{"formula": "YCu₄Zn₂", "sg": "I4/mmm", "xc": "PBEsol", "DOS within ~0.2 eV of EF [states/eV per atom]": 0.467, "VRH shear modulus G [GPa]": 42.07, "Hill Young's modulus EH [GPa]": 112.7, "single-crystal elastic constant C11 [GPa]": 174.4, "single-crystal elastic constant C12 [GPa]": 108.1, "single-crystal elastic constant C13 [GPa]": 68.32}
{"formula": "SrHgSn", "sg": "P6₃mc", "xc": "r2SCAN", "DOS within ~0.2 eV of EF [states/eV per atom]": 0.133}
{"formula": "Sc₄SnC₂Sb", "sg": "P6̄m2", "xc": "AM05", "remark": "doubtful: the average over energy may be far from the value at the Fermi level itself, and can even change the other way", "DOS within ~0.2 eV of EF [states/eV per atom]": 0.369}
{"formula": "NbTiSi₂", "sg": "Pmn2₁", "xc": "HSE06", "DOS within ~0.2 eV of EF [states/eV per atom]": 0.390}
{"formula": "YNiInSi2", "sg": "I-4m2", "xc": "LDA", "DOS within ~0.2 eV of EF [states/eV per atom]": 0.428}
{"formula": "Mg₂YAg", "sg": "F4̄3m", "xc": "PBEsol", "DOS within ~0.2 eV of EF [states/eV per atom]": 0.599, "Fermi velocity averaged over the Fermi surface [10⁵ m/s]": 4.122, "VRH shear modulus G [GPa]": 25.46, "Hill Young's modulus EH [GPa]": 66.39, "single-crystal elastic constant C11 [GPa]": 74.01, "single-crystal elastic constant C12 [GPa]": 47.62}
{"formula": "AuAgBi₄", "sg": "P4/mmm", "xc": "optPBE-vdW", "DOS within ~0.2 eV of EF [states/eV per atom]": 0.335}
{"formula": "beta-NiMn", "case": "uniaxially strained by -1.6% along [110]", "xc": "r2SCAN", "DOS within ~0.2 eV of EF [states/eV per atom]": 0.477, "Fermi velocity averaged over the Fermi surface [10⁵ m/s]": 4.495, "spin polarization P close to the Fermi level [%]": -32.56, "largest local spin magnetic moment μ_spin [μB]": 3.852, "energy relative to the unstrained structure [meV per atom]": 1.487, "uniaxial stress (tension positive) [GPa]": -1.581}
{"formula": "TiPt₃", "sg": "I4/mmm", "case": "at the lattice parameters of TiAl₃", "xc": "PBEsol", "DOS within ~0.2 eV of EF [states/eV per atom]": 0.663, "Fermi velocity averaged over the Fermi surface [10⁵ m/s]": 3.329, "direction-averaged Drude plasma frequency [eV]": 4.242, "in-plane Drude plasma frequency [eV]": 4.081, "c-axis Drude plasma frequency [eV]": 4.548, "directionally averaged resistivity–mean free path product [10⁻¹⁶ Ω m²]": 13.12}
{"formula": "Sc4InB2S", "sg": "P-6m2", "xc": "HSE06", "DOS within ~0.2 eV of EF [states/eV per atom]": 0.455}
{"formula": "L12 Ni₃Fe", "sg": "Pm3̄m", "case": "uniaxially strained by -3% along [110]", "xc": "HSE06", "DOS within ~0.2 eV of EF [states/eV per atom]": 0.198, "spin polarization P close to the Fermi level [%]": 6.12, "largest local spin magnetic moment μ_spin [μB]": 3.559, "energy relative to the unstrained structure [meV per atom]": 9.714, "uniaxial stress (tension positive) [GPa]": -9.332, "experimental value": "unstrained Ni3Fe (Cu3Au type (L1_2), Pm-3m): ordered moment 2.97 μB (for Fe, 298 K, neutron diffraction and magnetization)"}
{"formula": "RuCoNiAl₃", "sg": "P4mm", "case": "(110) in-plane biaxial strain of -1%", "xc": "LAK", "DOS within ~0.2 eV of EF [states/eV per atom]": 0.313}
{"formula": "Pt₂CoNi", "sg": "C2/m", "xc": "MS0", "DOS within ~0.2 eV of EF [states/eV per atom]": 0.371, "Fermi velocity averaged over the Fermi surface [10⁵ m/s]": 6.631, "spin polarization P close to the Fermi level [%]": 0.00, "largest local spin magnetic moment μ_spin [μB]": 2.091}
{"formula": "Na₂Ga₂SSe₃", "sg": "R3m", "xc": "r2SCAN+D3(BJ)", "DOS within ~0.2 eV of EF [states/eV per atom]": 0.931}
{"formula": "rock-salt chromium monocarbide", "case": "(110) in-plane biaxial strain of -1.6%", "xc": "WC", "DOS within ~0.2 eV of EF [states/eV per atom]": 1.035, "Fermi velocity averaged over the Fermi surface [10⁵ m/s]": 2.528, "spin polarization P close to the Fermi level [%]": 49.92, "largest local spin magnetic moment μ_spin [μB]": 1.270}
{"formula": "Nb₂CrMn", "sg": "Fm3̄m", "case": "uniaxially strained by -1% along [001]", "xc": "SCAN+rVV10", "DOS within ~0.2 eV of EF [states/eV per atom]": 0.815, "Fermi velocity averaged over the Fermi surface [10⁵ m/s]": 4.168, "energy relative to the unstrained structure [meV per atom]": 1.686, "uniaxial stress (tension positive) [GPa]": -3.938}
{"formula": "Sc3Zn2Ga", "sg": "P-3m1", "case": "-1.6% biaxial strain in the (0001) plane", "xc": "HSEsol+SOC", "DOS within ~0.2 eV of EF [states/eV per atom]": 0.493, "energy relative to the unstrained structure [meV per atom]": 6.611, "direction-averaged in-plane stress σip (positive for tension) [GPa]": -3.870}
{"formula": "MoPd₂", "sg": "Immm", "xc": "WC", "DOS within ~0.2 eV of EF [states/eV per atom]": 0.700, "Fermi velocity averaged over the Fermi surface [10⁵ m/s]": 4.493}
{"formula": "Mg2SiSn", "sg": "I4/mmm", "xc": "LDA", "DOS within ~0.2 eV of EF [states/eV per atom]": 0.349, "Fermi velocity averaged over the Fermi surface [10⁵ m/s]": 11.40}
{"formula": "NaZrS₂", "sg": "R3̄m", "xc": "LDA", "DOS within ~0.2 eV of EF [states/eV per atom]": 0.410, "Fermi velocity averaged over the Fermi surface [10⁵ m/s]": 5.012}
{"formula": "TiTaCr₄", "sg": "F4̄3m", "case": "(110) in-plane biaxial strain of +1%", "xc": "HSE06", "DOS within ~0.2 eV of EF [states/eV per atom]": 0.401, "energy relative to the unstrained structure [meV per atom]": 2.781, "direction-averaged in-plane stress σip (positive for tension) [GPa]": 3.470}
{"formula": "Zr₂NbVN₄", "sg": "P3m1", "xc": "r2SCAN", "remark": "doubtful: the average over energy may be far from the value at the Fermi level itself, and can even change the other way", "DOS within ~0.2 eV of EF [states/eV per atom]": 0.380}
{"formula": "Ti₃IrAgIn₃", "sg": "P6̄", "xc": "vdW-DF-cx", "remark": "doubtful: the average over energy may be far from the value at the Fermi level itself, and can even change the other way", "DOS within ~0.2 eV of EF [states/eV per atom]": 0.820}
{"formula": "V₂MoCu", "sg": "P4/mmm", "xc": "r2SCAN", "DOS within ~0.2 eV of EF [states/eV per atom]": 0.996, "Fermi velocity averaged over the Fermi surface [10⁵ m/s]": 2.775}
{"formula": "Ti₂RhCuAl₂", "sg": "P6̄m2", "xc": "PBEsol", "DOS within ~0.2 eV of EF [states/eV per atom]": 0.775, "VRH shear modulus G [GPa]": 47.18, "Hill Young's modulus EH [GPa]": 127.9, "single-crystal elastic constant C11 [GPa]": 263.1, "single-crystal elastic constant C12 [GPa]": 124.0, "single-crystal elastic constant C13 [GPa]": 95.34}
{"formula": "BaAsF", "sg": "Cmcm", "case": "(001) in-plane biaxial strain of -1%", "xc": "LDA", "remark": "doubtful", "DOS within ~0.2 eV of EF [states/eV per atom]": 0.166}
{"formula": "HfPtCuSi₂", "sg": "I4̄m2", "xc": "TM", "DOS within ~0.2 eV of EF [states/eV per atom]": 0.248}
{"formula": "YPt3Ga4", "sg": "P4/mmm", "xc": "r2SCAN", "DOS within ~0.2 eV of EF [states/eV per atom]": 0.439}
{"formula": "In₅N₄P", "sg": "R3m", "case": "uniaxially strained by -2.25% along [0001], zero transverse strain", "xc": "r2SCAN", "DOS within ~0.2 eV of EF [states/eV per atom]": 0.065, "energy relative to the unstrained structure [meV per atom]": 6.099, "uniaxial stress (tension positive) [GPa]": -5.018}
{"formula": "ZrCo2P2", "sg": "P-3m1", "case": "at 4.5 GPa", "xc": "PBEsol", "DOS within ~0.2 eV of EF [states/eV per atom]": 0.808}
{"formula": "Pt₂B", "sg": "P6₃/mmc", "case": "(0001) in-plane biaxial strain of +1.5%", "xc": "HISS+SOC", "DOS within ~0.2 eV of EF [states/eV per atom]": 0.454, "energy relative to the unstrained structure [meV per atom]": 6.060, "direction-averaged in-plane stress σip (positive for tension) [GPa]": 5.133}
{"formula": "ZrNbAlC", "sg": "P-6m2", "xc": "HSE06", "DOS within ~0.2 eV of EF [states/eV per atom]": 0.284}